DFT results

[r²SCAN] dangling bond on a twofold-coordinated N atom (two Si neighbors) close to the SiO2/Si3N4 interface, z = 2.9 Å into amorphous Si3N4, with z = 0 at interface 2 (remark: one site in one model; the same calculation in HSE06 missed its lab check): transition level above valence band of amorphous Si3N4 (0/-1) = 0.74 eV